{"formula": "GaAlAsSb", "sg": "R3m", "case": "(11-20) surface, 10.6 Å film", "xc": "HSE06@PBE", "calculated lowest direct band-gap energy E_dir [eV]": 1.377}
{"formula": "ScAlN2", "sg": "P4/mmm", "case": "(110) surface, 4.3 Å film", "xc": "LDA (VWN)", "calculated lowest direct band-gap energy E_dir [eV]": 1.077}
{"formula": "AlCl3", "sg": "C2/m", "xc": "r2SCAN+D4", "calculated lowest direct band-gap energy E_dir [eV]": 5.940}
{"formula": "Cs2ZrF6 (10-10) surface", "sg": "P-3m1", "case": "5.4 Å slab", "xc": "HSE06@PBE", "calculated lowest direct band-gap energy E_dir [eV]": 8.373}
{"formula": "rock-salt SnTe", "sg": "Fm-3m", "case": "(001) surface, 9.4 Å film", "xc": "HSE06", "calculated lowest direct band-gap energy E_dir [eV]": 0.583, "experimental value": "bulk SnTe (NaCl type, Fm-3m): band gap 0.3 eV"}
{"formula": "ordered AlP0.5As0.5 (11-20) surface", "sg": "R3m", "case": "3.9 Å slab", "xc": "PBEsol", "calculated lowest direct band-gap energy E_dir [eV]": 2.180}
{"formula": "Sb2Se3", "sg": "Pnma", "xc": "LDA", "calculated lowest direct band-gap energy E_dir [eV]": 0.808, "experimental value": "smallest direct gap 1.17 eV (orthorhombic, 298 K)"}
{"formula": "ordered In0.5Al0.5N (11-20) surface", "sg": "P3m1", "case": "8.3 Å slab", "xc": "r2SCAN", "calculated lowest direct band-gap energy E_dir [eV]": 1.280, "experimental value": "In0.5Al0.5N (alloy, wurtzite, P63mc): optical gap 2.56 eV (film, sputtered on sapphire, degenerate n-type 10^20-10^21 cm-3, Burstein-Moss shifted)"}
{"formula": "InGaS2", "sg": "Pmn21", "case": "(100) surface, 7.6 Å film", "xc": "LAK", "calculated lowest direct band-gap energy E_dir [eV]": 1.950}
{"formula": "4H diamond (C)", "case": "(0001) facet, hydrogen-terminated film, 16.5 Å thick", "xc": "PBEsol", "calculated lowest direct band-gap energy E_dir [eV]": 2.483, "experimental value": "bulk C (diamond, Fd-3m): smallest direct gap 7.3 eV (298 K)"}
{"formula": "TlAlPAs", "sg": "P3m1", "case": "(11-20) surface, 8.2 Å film", "xc": "PBEsol", "calculated lowest direct band-gap energy E_dir [eV]": 1.190}
{"formula": "Ba2SnPbO6 (100) surface", "sg": "I4/m", "case": "11.8 Å slab", "xc": "PBE0@PBE", "remark": "doubtful: differences from other cells or methods may come from unequal k-meshes, smearings or other settings", "calculated lowest direct band-gap energy E_dir [eV]": 2.213}